Simulation summary

scheelite-type CaZnF₄ / DFT (r2SCAN) / bulk elastic modulus 78 GPa
Ni₃Sb (space group Pmmn) / DFT (r2SCAN) / bulk elastic modulus 189 GPa